r2SCAN+rVV10 run on Ga1 Ge1 H1 Sr1 (P3m1, #156) finished: bulk modulus = 55 GPa
r²SCAN run on Ta8 Ti1 W2 (C2/m, #12) finished: bulk modulus = 206 GPa
r²SCAN run on Os (P6_3/mmc, #194) finished: bulk modulus = 431 GPa; vs measured: bulk modulus = 395 GPa (hexagonal, helium pressure medium, high-pressure X-ray diffraction)
r²SCAN run on C1 Dy1 Fe2 Si1 (Cmcm, #63) finished: bulk modulus = 145 GPa
r2SCAN+rVV10 run on Sb1 Se3 Y1 (Pnma, #62) finished: bulk modulus = 33 GPa
r2SCAN+rVV10 run on Cl6 K4 Mg1 (R-3c, #167) finished: bulk modulus = 22 GPa
r²SCAN run on Cr1 Ge1 Hf1 (P-62m, #189) finished: bulk modulus = 136 GPa
r²SCAN run on CuBeGaSe3 (Cc) finished: bulk modulus = 72 GPa